tetragonal Ag2In4Sc [#123] | r²SCAN | bare Drude plasma energy: 5.13 eV | lowest bare plasma energy over all polarisations: 4.73 eV | energy of the lowest plasmon mode: 11.68 eV | localised surface plasmon Q factor (−ε1/ε2) for 633 nm light: 0.23 | solar absorptance of an opaque sample: 37 % | daylight transmittance of a 10 nm film: 19 %